DFT results

Fe6Zn2C (space group P4/mmm, tetragonal)
functional: r2SCAN
first-neighbor distance r(Fe–C): 1.91 Å
smallest iron–iron separation d_min: 2.46 Å
first-neighbor distance r(Fe–Zn): 2.57 Å

TlFeAlF6 (space group C2, monoclinic)
functional: r²SCAN+U
first-neighbor distance r(Al–F): 1.81 Å
first-neighbor distance r(Fe–F): 2.07 Å
first-neighbor distance r(Tl–F): 2.79 Å

Mn2S3 (space group P-31c)
functional: r2SCAN
first-neighbor distance r(Mn–S): 2.39 Å

Hf6PtSn (space group Pm-3, cubic)
functional: r2SCAN
smallest hafnium–hafnium separation d_min: 2.67 Å
first-neighbor distance r(Hf–Pt): 3.04 Å
first-neighbor distance r(Hf–Sn): 3.08 Å

TiP4O12 (space group C2/c, monoclinic)
functional: r2SCAN
first-neighbor distance r(P–O): 1.45 Å
first-neighbor distance r(Ti–O): 1.90 Å

Ca6Mg5Ag (space group Cmmm, orthorhombic)
functional: r2SCAN
first-neighbor distance r(Ca–Ag): 3.27 Å
first-neighbor distance r(Ca–Mg): 3.33 Å

Ni3Rh3S8 (space group R-3m, rhombohedral)
functional: r2SCAN
first-neighbor distance r(Ni–S): 2.19 Å
first-neighbor distance r(Rh–S): 2.35 Å

ZnTiO3 (space group P-1, triclinic)
functional: r2SCAN
first-neighbor distance r(Ti–O): 1.76 Å
first-neighbor distance r(Zn–O): 1.91 Å

TiMn3Ir2Al2 (space group P-4m2, tetragonal)
functional: r2SCAN
first-neighbor distance r(Mn–Al): 2.58 Å
smallest manganese–manganese separation d_min: 2.58 Å
first-neighbor distance r(Ir–Al): 2.61 Å
first-neighbor distance r(Ti–Ir): 2.61 Å

CoNiPd2 (space group P-1, triclinic)
functional: r2SCAN
first-neighbor distance r(Co–Ni): 2.41 Å
first-neighbor distance r(Ni–Pd): 2.59 Å

CuAs10 (space group P-1, triclinic)
functional: r²SCAN+rVV10
first-neighbor distance r(Cu–As): 2.36 Å
smallest arsenic–arsenic separation d_min: 2.40 Å

Ba4YNp3O12 (space group C2/m, monoclinic)
functional: r2SCAN
first-neighbor distance r(Np–O): 2.10 Å
first-neighbor distance r(Y–O): 2.25 Å
first-neighbor distance r(Ba–O): 2.68 Å

Y2NbRu5Si2 (space group P4/mbm, tetragonal)
functional: r2SCAN
first-neighbor distance r(Ru–Si): 2.38 Å
first-neighbor distance r(Nb–Ru): 2.72 Å
first-neighbor distance r(Y–Si): 2.85 Å

Ba2Ti4O9F2 (space group C2/m)
functional: r2SCAN
first-neighbor distance r(Ti–O): 1.76 Å
first-neighbor distance r(Ti–F): 2.19 Å
first-neighbor distance r(Ba–F): 2.62 Å

Sc3AgZn8 (space group P3m1, trigonal)
functional: r2SCAN
smallest zinc–zinc separation d_min: 2.52 Å
first-neighbor distance r(Sc–Zn): 2.98 Å
first-neighbor distance r(Ag–Zn): 3.00 Å

Y4RuGe8 (space group Pmm2, orthorhombic)
functional: r2SCAN
first-neighbor distance r(Ru–Ge): 2.38 Å
smallest germanium–germanium separation d_min: 2.54 Å
first-neighbor distance r(Y–Ge): 2.94 Å